Relaxed structures from a DFT study of Mg on Ga's site next to Zn on Ga's site in Ga2O3 (C2/m); on the Ga site with 4 O at a mean 1.84 Å and the Ga site with 6 O at a mean 2.00 Å

They can include metastable forms, forms that only their symmetry keeps from distorting, and reference structures, such as a clean host or a free molecule. Many lattices were held, and may come from another functional. Learned potentials proposed many of the starting structures, and made any amorphous part.

A supercell with the defect (66 Ga, 1 Mg, 102 O and 1 Zn atoms, charge -1, net moment 1 μB), relaxed in HSE06:
170
Lattice="-3.3507 -4.5598 -11.2842 -1.3888 -12.1593 5.641 -10.8679 6.0797 -5.6454" pbc="T T T"
Ga -13.538 1.519 -15.257
O -13.052 -4.559 -13.49
O -13.067 -1.518 -13.492
O -13.089 1.511 -13.491
Ga -10.174 -3.038 -12.948
Ga -10.177 0 -12.932
O -9.19 -4.559 -12.661
O -9.189 -1.52 -12.649
Ga -13.399 -6.085 -12.338
Ga -13.398 -3.041 -12.333
Ga -13.409 0.004 -12.324
O -5.385 -4.566 -11.658
O -11.515 -3.041 -11.65
O -11.512 -6.076 -11.644
O -11.518 -0.016 -11.643
O -13.566 -7.595 -10.919
O -7.443 -6.084 -10.942
O -13.563 -4.569 -10.92
O -7.44 -3.045 -10.923
O -13.575 -1.53 -10.924
Ga -5.554 -6.083 -10.257
Ga -11.686 -10.634 -10.22
Ga -11.682 -7.6 -10.233
Ga -11.678 -4.564 -10.229
Ga -5.555 -3.045 -10.248
Ga -11.68 -1.522 -10.238
Ga -11.69 1.537 -10.23
O -9.774 -7.599 -9.895
O -3.642 -6.084 -9.94
O -9.765 -4.559 -9.93
O -9.765 -1.536 -9.911
O -9.751 1.5 -9.906
Ga -8.785 -9.118 -9.626
Ga -8.78 -6.08 -9.647
Ga -8.772 -3.05 -9.62
Ga -8.777 -0.024 -9.617
O -12.017 -12.159 -9.065
O -11.995 -9.107 -9.056
O -5.892 -7.603 -9.092
O -11.992 -6.088 -9.062
O -5.896 -4.57 -9.094
O -12.019 -3.043 -9.079
O -5.9 -1.522 -9.087
O -12.012 -0.013 -9.081
O -12.052 2.978 -9.056
O -8.331 -12.155 -7.851
O -8.32 -6.088 -7.885
O -8.356 -9.102 -7.845
O -8.314 -3.047 -7.848
O -8.319 -0.006 -7.843
Ga -5.431 -10.648 -7.319
Ga -11.589 -9.132 -7.274
Ga -5.422 -7.612 -7.323
Ga -11.585 -6.062 -7.27
Ga -5.434 -4.564 -7.32
Ga -11.565 -3.039 -7.297
Ga -5.435 -1.519 -7.31
Ga -11.561 0.001 -7.308
Ga -11.569 3.028 -7.322
O -10.567 4.559 -7.082
O -4.443 -12.163 -7.023
O -10.573 -10.641 -7.006
O -4.436 -9.133 -7.027
O -4.451 -6.088 -7.031
O -10.563 -4.554 -7.041
O -4.456 -3.044 -7.044
O -10.571 -1.519 -7.016
O -10.569 1.514 -6.995
O -10.624 -7.601 -6.836
Ga -8.666 -13.678 -6.692
Ga -8.663 -10.638 -6.699
Ga -8.643 -7.574 -6.684
Ga -8.655 -4.577 -6.69
Ga -2.546 -3.032 -6.686
Ga -8.662 -1.53 -6.684
Ga -8.667 1.515 -6.678
O -6.777 -13.68 -6.016
O -6.771 -10.649 -6.023
O -12.939 -9.193 -6.031
O -6.747 -7.634 -6.024
O -12.941 -6.02 -6.038
O -6.755 -4.538 -6.018
O -6.771 -1.511 -6.007
O -6.779 1.526 -6.01
O -8.752 -6.08 -5.365
O -2.799 -1.522 -5.351
O -8.829 -12.166 -5.28
O -8.804 -9.137 -5.287
O -2.726 -4.587 -5.278
O -8.828 -3.028 -5.279
O -8.826 0.005 -5.274
O -8.832 3.048 -5.279
Ga -6.942 -12.164 -4.604
Ga -6.918 -9.12 -4.614
Mg -13.166 -7.596 -4.627
Ga -6.948 -6.078 -4.609
Ga -6.948 -3.04 -4.6
Ga -6.939 0.005 -4.596
Ga -6.936 3.048 -4.593
O -11.116 -7.662 -4.357
O -5.04 -15.2 -4.273
O -5.034 -12.162 -4.287
O -5.022 -9.126 -4.285
O -5.041 -6.085 -4.28
O -11.204 -4.495 -4.302
O -5.045 -3.045 -4.264
O -11.162 -1.498 -4.27
O -5.037 0.014 -4.267
O -11.157 1.524 -4.267
Ga -4.047 -13.683 -3.989
Ga -4.042 -10.647 -3.987
Ga -10.089 -9.191 -3.971
Ga -4.049 -7.599 -3.986
Zn -10.08 -6.006 -3.962
Ga -4.055 -4.562 -3.984
Ga -10.192 -3.039 -3.988
Ga -4.055 -1.518 -4.006
Ga -10.167 0.006 -3.978
Ga -10.17 3.043 -3.981
O -7.29 -10.635 -3.451
O -7.279 -7.607 -3.451
O -7.289 -4.56 -3.442
O -7.28 -1.514 -3.439
O -7.287 1.528 -3.437
O -3.578 -13.68 -2.227
O -3.606 -10.633 -2.218
O -9.707 -9.117 -2.2
O -3.605 -7.594 -2.213
O -3.613 -4.568 -2.206
O -9.702 -3.034 -2.211
O -3.606 -1.524 -2.224
O -3.602 1.526 -2.203
O -9.673 -6.082 -2.119
Ga -6.832 -10.632 -1.674
Ga -6.847 -7.595 -1.67
Ga -6.847 -4.558 -1.665
Ga -6.828 -1.518 -1.666
O -5.849 -12.15 -1.402
O -5.851 -9.111 -1.383
O -5.859 -6.077 -1.375
O -11.963 -4.548 -1.353
O -5.851 -3.042 -1.366
Ga -3.933 -9.121 -1.052
Ga -10.05 -4.564 -1.053
Ga -3.932 -3.041 -1.065
Ga -3.92 -0.004 -1.066
Ga -3.93 -12.164 -1.048
Ga -10.053 -7.579 -1.033
Ga -3.944 -6.082 -1.049
O -2.054 -9.079 -0.383
O -2.041 -6.068 -0.373
O -2.04 -3.042 -0.371
O -8.156 -7.61 -0.341
O -8.159 -4.546 -0.339
O -4.107 -10.612 0.349
O -4.105 -7.58 0.353
O -10.217 -6.078 0.41
O -4.1 -4.556 0.36
Ga -2.205 -7.6 1.035
Ga -2.202 -4.56 1.032
Ga -2.198 -10.652 1.06
O -6.418 -9.118 1.379
O -6.42 -6.078 1.378
Ga -5.419 -10.636 1.657
Ga -5.431 -7.598 1.658
O -2.597 -12.101 2.228
O -2.582 -9.089 2.202
O -2.553 -6.072 2.197
Ga -2.083 -12.144 3.952
Ga -2.087 -9.121 3.961
